{"formula": "a regular Ga-O bond near the interface of amorphous Al2O3 on amorphous In3GaZn2O8", "case": "0.4 Å into the amorphous Al2O3 from interface 1, total charge 0, reaction: Ga-O + H2O → Ga-OH + H-O", "xc": "hybrid DFT (HSE06)", "remark": "one path at one site in one model; the end is hardly a minimum; the products have a lower arrangement; not checked against measurements", "reverse barrier [eV]": 0.02, "reaction energy (final less initial state) [eV]": 0.84}
{"formula": "stepped (000-1) surface of 4H-SiC (bilayer step height), all other surface sites capped by H", "case": "reaction C3H8(g) → CH(CH3)2* + H* (dissociative adsorption) at two neighbouring atoms of a step's edge (bare Si and bare Si), 2.62 nm² cell", "xc": "ωB97M-V//r2SCAN+rVV10", "remark": "r2SCAN+rVV10 missed its lab check on barriers; a spin crossing wasn't calculated", "reverse barrier [eV]": 3.44}
{"formula": "hydrogen-passivated Si0.5Ge0.5(100)-2×1 surface with a single H bonded to every dimer atom", "case": "etch step (*Ge)(*GeH)(*Si)SiF + HF(g) + H2O(g) → (*GeH)(*Si)SiF2 + *GeH + H2O(g) (HF breaking the Si-Ge back bond, with H2O as the proton's relay), at the Si that starts bonded to F at 1.61, Si at 2.36, Ge at 2.39 and Ge at 2.46 Å, whose 2.39 Å bond breaks, 1.22 nm² cell", "xc": "r2SCAN+rVV10", "remark": "this method missed its lab check on barriers; a higher saddle may lie on the way; one random arrangement of the alloy; the saddle covers only a later part of the step; the saddle covers only part of the step", "reverse barrier (from the adsorbed products) [eV]": 1.19}
{"formula": "an O vacancy near the interface of amorphous HfO2 on amorphous InGaZn4O7", "case": "1.8 Å into the amorphous HfO2 from interface 1, total charge 0, reaction: the O vacancy + H2 → 2 H on its cations", "xc": "RPBE", "remark": "one path at one site in one model; may include a change elsewhere in the stack; not checked against measurements", "reverse barrier [eV]": 1.29}
{"formula": "Si4O5N2 on Si(001)", "case": "Si dangling bond (backed by three Si, a model of the Pb1 centre) near the interface, 1.0 Å into the Si from interface 2, total charge 0, reaction: Si-H + H2O → Si-OH + H2", "xc": "DFT (r2SCAN)", "remark": "one path at one site in one model; the bonds that change differ from those named; the products have a lower arrangement; not checked against measurements", "reverse barrier [eV]": 1.47, "reaction energy (final less initial state) [eV]": 0.63}
{"formula": "an O vacancy near the interface of amorphous HfO2 on amorphous InGa3Zn2O8", "case": "0.7 Å into the amorphous InGa3Zn2O8 from interface 2, total charge +2, reaction: H in the O vacancy + H on a nearby anion → the vacancy + H2", "xc": "hybrid DFT (HSE06)", "remark": "one path at one site in one model; not checked against measurements", "reverse barrier [eV]": 0.17}
{"formula": "an O vacancy near the interface of amorphous ZrO2 on amorphous SiO2", "case": "5.6 Å into the amorphous ZrO2 from interface 1, total charge +1, reaction: H in the O vacancy → the vacancy + H on a nearby anion", "xc": "HISS", "remark": "one path at one site in one model; the products have a lower arrangement; not checked against measurements", "reverse barrier [eV]": 0.26, "reaction energy (final less initial state) [eV]": 2.63}
{"formula": "near-interfacial V_O in Si0.75Ge0.25(001)/SiO2/HfO2 (Si0.75Ge0.25 pseudomorphic to Si)", "case": "0.7 Å into the amorphous SiO2 from interface 1, the upper (001) face of Si0.75Ge0.25 against SiO2, total charge 0, reaction: Si-Si + H2 → Si-H + H-Si", "xc": "hybrid DFT (HSE06)", "remark": "one path at one site in one model; not checked against measurements", "reverse barrier [eV]": 2.41}
{"formula": "fluorinated (010)-oriented beta-phase Ga2O3, fluorine areal density 11.6×10¹⁴ cm⁻²", "case": "ligand transfer F* + AlCl(CH3)2 → Cl* + AlF(CH3)2, which hands Cl to a top Ga atom (originally bonded to 3 F and 2 O; already with 2 Cl in place of as many F), 1.37 nm² cell", "xc": "HSE06-D3(BJ)//r2SCAN+rVV10", "remark": "r2SCAN+rVV10 missed its lab check on barriers; a higher saddle may lie on the way; other bonds change too; the surface is metastable, as it has a lower form", "reverse barrier (from the adsorbed products) [eV]": 0.36}
{"formula": "OH/H-terminated GaN(10-10) (one OH per surface Ga, one H per surface N)", "case": "etch step *Ga + *OH + HCl(g) → *Ga-Cl + H2O(g) (HCl turning OH into H2O), 0.99 nm² cell", "xc": "HSE06-D3(BJ)//r2SCAN+rVV10", "remark": "not checked against measurements; a higher saddle may lie on the way; the saddle covers only a later part of the step; the saddle covers only part of the step", "reverse barrier (from the adsorbed products) [eV]": 0.56}
{"formula": "clean stepped Si(001)-2×1 with rebonded SB steps", "case": "reaction PH3(g) → PH2* + H* (dissociative adsorption) at the two atoms of the upper terrace's last dimer (bare Si and bare Si), 4.73 nm² cell", "xc": "RPBE//r2SCAN+rVV10", "remark": "r2SCAN+rVV10 missed its lab check on barriers; a bare dimer is flat rather than buckled in some state; a structure isn't fully relaxed; other bonds change too; the steps were kept buckled, though a level form with spins is lower in some methods", "reverse barrier [eV]": 1.68}
{"formula": "threefold-coordinated Ga with a dangling bond, bonded to two As and one O, near the interface of Al2O3 on the cation-terminated In0.5Ga0.5As(001) surface", "case": "0.5 Å into the In0.5Ga0.5As from interface 2, the lower cation-terminated (001) face of In0.5Ga0.5As against Al2O3, total charge 0, reaction: Ga• + H2O → Ga-OH + H", "xc": "LC-ωPBE", "remark": "one path at one site in one model; the released atom ends up bonded, not free; the products have a lower arrangement; not checked against measurements", "reverse barrier [eV]": 0.51}